DFT results

When hexagonal AlCoTa (space group No. 189) is calculated with GGA-PBEsol, the density of states within about 0.2 eV of the Fermi energy is 0.521 states/eV per atom.